Calculated properties

amorphous mixed oxide of indium, gallium and zinc in the atomic proportions 2:3:1, O atom (bonded to 1 In, 1 Ga and 1 Zn at 1.84 to 2.17 Å), sample 6, generated by quenching, no defect introduced by HSE06 on r2SCAN geometries (remark: such values missed their lab check; a learned potential made the glass) -> C_Q(¹⁷O) 4.98 MHz
amorphous In-Zn mixed oxide with a molar In-to-Zn ratio of 1:2, O atom (bonded to 2 In and 2 Zn; 3.11 Å from the defect) at an O vacancy (charge +2; the missing O was bonded to 2 In and 1 Zn; nearest metals In at 2.1 Å, Zn at 2.2 Å, In at 2.3 Å, Zn at 2.6 Å and Zn at 3.2 Å) by HSE06 on r2SCAN geometries (remark: such values missed their lab check; a learned potential made the glass) -> C_Q(¹⁷O) -3.40 MHz
amorphous mixed oxide of indium, gallium and zinc in the atomic proportions 3:2:1, O atom (bonded to 3 In and 1 Ga; 2.83 Å from the defect) at an O vacancy holding one H (charge +1; as H on metal; the missing O was bonded to 2 In and 1 Ga; nearest metals Ga at 1.8 Å, In at 2.2 Å, In at 2.3 Å, In at 3.6 Å and Ga at 3.7 Å) by HSE06 on r2SCAN geometries (remark: such values missed their lab check; a learned potential made the glass) -> C_Q(¹⁷O) -2.48 MHz
amorphous In-Ga oxide (In:Ga = 2:1), O atom (bonded to 2 In and 2 Ga; 3.41 Å from the defect) at an O vacancy holding one H (charge -1; as H on metal; the missing O was bonded to 2 In and 1 Ga; nearest metals Ga at 1.9 Å, In at 2.1 Å, In at 2.3 Å, In at 3.2 Å and Ga at 3.3 Å) by r2SCAN meta-GGA (remark: such values missed their lab check; a learned potential made the glass; metals trap two of the electrons, and in HSE06 such forms are almost never as stable as charge +1) -> C_Q(¹⁷O) -2.74 MHz, quadrupole asymmetry parameter η 0.89
amorphous mixed oxide of indium, gallium and zinc in the atomic proportions 3:1:1, O atom (bonded to 3 In; 3.34 Å from the defect) at an O vacancy (charge +2; the missing O was bonded to 2 In and 1 Ga; nearest metals Ga at 2.1 Å, In at 2.2 Å, In at 2.3 Å, In at 3.1 Å and Zn at 3.4 Å) by LAK on r2SCAN geometries (remark: such values missed their lab check; a learned potential made the glass; the sign means little, as η is near 1) -> C_Q(¹⁷O) -3.41 MHz
amorphous In-Zn oxide (In:Zn = 5:1), O atom (bonded to 4 In at 2.12 to 2.39 Å), defect-free, quenched sample 3 by HSE06 on r2SCAN geometries (remark: such values missed their lab check; a learned potential made the glass; the sign means little, as η is near 1) -> C_Q(¹⁷O) 2.82 MHz
amorphous Ga-Zn mixed oxide with a molar Ga-to-Zn ratio of 2:1, O atom (bonded to 2 Ga and 1 Zn; 3.42 Å from the defect) at an O vacancy with one H 2.2 Å away (charge -1; as H on metal; the missing O was bonded to 2 Ga and 1 Zn; the metals nearest to the vacant site are Ga at 1.2 Å, Zn at 1.9 Å, Ga at 2.4 Å, Ga at 2.7 Å and Zn at 3.1 Å) by r2SCAN meta-GGA (remark: such values missed their lab check; a learned potential made the glass; metals trap two of the electrons) -> C_Q(¹⁷O) 6.29 MHz, quadrupole asymmetry parameter η 0.55
amorphous In-Ga mixed oxide with a molar In-to-Ga ratio of 1:2, O atom (bonded to 2 In and 2 Ga; 2.89 Å from the defect) at interstitial H (charge +1; as a hydroxyl; nearest metals Ga at 2.3 Å, In at 2.4 Å, In at 2.6 Å, Ga at 2.7 Å and In at 2.9 Å) by r2SCAN meta-GGA (remark: such values missed their lab check; a learned potential made the glass) -> C_Q(¹⁷O) 2.20 MHz, quadrupole asymmetry parameter η 0.80
amorphous Ga-Zn mixed oxide with a molar Ga-to-Zn ratio of 5:1, O atom (bonded to 2 Ga and 1 Zn; 2.76 Å from the defect) at an O vacancy holding two H (charge 0; as two H on metals; the missing O was bonded to 3 Ga; nearest metals Ga at 1.7 Å, Ga at 1.9 Å, Ga at 2.0 Å, Ga at 3.2 Å and Zn at 3.2 Å) by HSE06 on r2SCAN geometries (remark: such values missed their lab check; a learned potential made the glass; includes a lasting rearrangement of the glass) -> C_Q(¹⁷O) 5.72 MHz
amorphous In-Ga mixed oxide with a molar In-to-Ga ratio of 1:1, O atom (bonded to 2 In and 1 Ga; to 2 In and 2 Ga without the defect; 2.87 Å from the defect) at an O vacancy holding one H (charge -1; as H on metal; the missing O was bonded to 4 In; nearest metals In at 2.0 Å, In at 2.1 Å, In at 2.3 Å, In at 2.4 Å and In at 3.8 Å) by LAK on r2SCAN geometries (remark: such values missed their lab check; a learned potential made the glass; it may ionize in a larger cell; metals trap two of the electrons, and in HSE06 such forms are almost never as stable as charge +1) -> C_Q(¹⁷O) 2.48 MHz
amorphous mixed oxide of indium, gallium and zinc in the atomic proportions 2:1:3, O atom (bonded to 2 In and 2 Zn; 3.79 Å from the defect) at an O vacancy holding two H (charge +2; as one H on metal and a hydroxyl; the missing O was bonded to 3 In and 1 Zn; nearest metals In at 2.0 Å, Zn at 2.3 Å, In at 2.4 Å, In at 2.8 Å and Zn at 2.8 Å) by LAK on r2SCAN geometries (remark: such values missed their lab check; a learned potential made the glass) -> C_Q(¹⁷O) 3.11 MHz
amorphous-phase In2O3, O atom (bonded to 3 In at 2.06 to 2.25 Å), sample 7, generated by quenching, no defect introduced by HSE06 on r2SCAN geometries (remark: such values missed their lab check; a learned potential made the glass) -> C_Q(¹⁷O) 5.31 MHz
amorphous In-Zn oxide (In:Zn = 2:1), O atom (bonded to 3 In; to 4 In without the defect; 2.65 Å from the defect) at an O vacancy (charge +2; the missing O was bonded to 3 In; nearest metals In at 2.0 Å, In at 2.3 Å, Zn at 3.3 Å, In at 3.3 Å and In at 3.6 Å) by LAK on r2SCAN geometries (remark: such values missed their lab check; a learned potential made the glass; the structure isn't a minimum in HSE06; includes a lasting rearrangement of the glass) -> C_Q(¹⁷O) 4.72 MHz
amorphous mixed oxide of indium, gallium and zinc in the atomic proportions 4:1:1, O atom (bonded to 1 In and 2 Ga at 1.82 to 2.20 Å), sample 6, generated by quenching, no defect introduced by r2SCAN meta-GGA (remark: such values missed their lab check; a learned potential made the glass) -> C_Q(¹⁷O) 5.87 MHz, quadrupole asymmetry parameter η 0.63
amorphous Ga-Zn mixed oxide with a molar Ga-to-Zn ratio of 1:1, O atom (bonded to 2 Ga and 2 Zn; to 2 Ga and 1 Zn without the defect; 3.21 Å from the defect) at interstitial H (charge -1; as a hydroxyl; nearest metals Ga at 2.5 Å, Zn at 2.6 Å, Zn at 2.7 Å, Ga at 2.7 Å and Ga at 3.6 Å) by r2SCAN meta-GGA (remark: such values missed their lab check; a learned potential made the glass; metals trap two of the electrons; includes a lasting rearrangement of the glass) -> C_Q(¹⁷O) 2.53 MHz, quadrupole asymmetry parameter η 0.52
amorphous In-Zn mixed oxide with a molar In-to-Zn ratio of 1:5, O atom (bonded to 4 Zn; 3.17 Å from the defect) at an O vacancy (charge 0; the missing O was bonded to 1 In and 3 Zn; nearest metals Zn at 1.7 Å, Zn at 1.9 Å, Zn at 2.0 Å, In at 2.6 Å and Zn at 3.1 Å) by LAK on r2SCAN geometries (remark: such values missed their lab check; a learned potential made the glass; it may ionize in a larger cell; the sign means little, as η is near 1) -> C_Q(¹⁷O) -1.84 MHz
amorphous In-Zn mixed oxide with a molar In-to-Zn ratio of 1:1, O atom (bonded to 1 In and 3 Zn; 3.20 Å from the defect) at interstitial H (charge +1; as a hydroxyl; nearest metals Zn at 2.5 Å, Zn at 2.5 Å, Zn at 2.5 Å, In at 2.7 Å and In at 2.8 Å) by HSE06 on r2SCAN geometries (remark: such values missed their lab check; a learned potential made the glass; includes a lasting rearrangement of the glass) -> C_Q(¹⁷O) -1.27 MHz
amorphous In-Ga mixed oxide with a molar In-to-Ga ratio of 1:5, O atom (bonded to 3 Ga at 1.88 to 1.96 Å), sample 4, generated by quenching, no defect introduced by r2SCAN meta-GGA (remark: such values missed their lab check; a learned potential made the glass) -> C_Q(¹⁷O) 6.78 MHz, quadrupole asymmetry parameter η 0.04
amorphous In-Ga-Zn oxide (In:Ga:Zn = 1:2:1), O atom (bonded to 1 In, 1 Ga and 1 Zn; 3.15 Å from the defect) at an O vacancy holding two H (charge +2; as one H on metal and a hydroxyl; the missing O was bonded to 2 In, 1 Ga and 1 Zn; nearest metals Zn at 2.0 Å, In at 2.2 Å, In at 2.3 Å, Ga at 2.5 Å and In at 3.4 Å) by r2SCAN meta-GGA (remark: such values missed their lab check; a learned potential made the glass) -> C_Q(¹⁷O) 3.72 MHz, quadrupole asymmetry parameter η 0.81
amorphous Ga-Zn oxide (Ga:Zn = 1:2), O atom (bonded to 1 Ga and 3 Zn at 1.87 to 2.18 Å) (the higher in coupling of 2 such), defect-free, quenched sample 4 by r2SCAN meta-GGA (remark: such values missed their lab check; a learned potential made the glass) -> C_Q(¹⁷O) 2.26 MHz, quadrupole asymmetry parameter η 0.24
amorphous Ga-Zn mixed oxide with a molar Ga-to-Zn ratio of 1:5, O atom (bonded to 4 Zn; to 5 Zn without the defect; 2.20 Å from the defect) at an O vacancy holding two H (charge +2; as one H on metal and a hydroxyl; the missing O was bonded to 1 Ga and 3 Zn; nearest metals Ga at 1.7 Å, Zn at 2.1 Å, Zn at 2.1 Å, Zn at 2.3 Å and Zn at 3.4 Å) by r2SCAN meta-GGA (remark: such values missed their lab check; a learned potential made the glass) -> C_Q(¹⁷O) -2.68 MHz, quadrupole asymmetry parameter η 0.69
amorphous In-Ga-Zn oxide (In:Ga:Zn = 1:4:1), O atom (neighbours Ga at 1.79 Å (which has 4 O), Ga at 1.84 Å (4 O), Ga at 1.93 Å (5 O); 2.23 Å from the defect) at an O vacancy (charge +2; the missing O was bonded to 3 Ga; nearest metals Ga at 2.4 Å, Ga at 2.7 Å, Ga at 2.9 Å, Ga at 3.3 Å and Ga at 3.5 Å) by LAK on r2SCAN geometries (remark: such values missed their lab check; a learned potential made the glass) -> C_Q(¹⁷O) 5.08 MHz, quadrupole asymmetry parameter η 0.38
amorphous In-Zn oxide (In:Zn = 1:3), O atom (bonded to 4 Zn at 1.97 to 2.00 Å), defect-free, quenched sample 7 by HSE06 on r2SCAN geometries (remark: such values missed their lab check; a learned potential made the glass) -> C_Q(¹⁷O) -2.13 MHz
amorphous mixed oxide of indium, gallium and zinc in the atomic proportions 2:1:2, O atom (bonded to 2 In and 1 Ga at 1.86 to 2.17 Å), sample 5, generated by quenching, no defect introduced by r2SCAN meta-GGA (remark: such values missed their lab check; a learned potential made the glass) -> C_Q(¹⁷O) 5.27 MHz, quadrupole asymmetry parameter η 0.56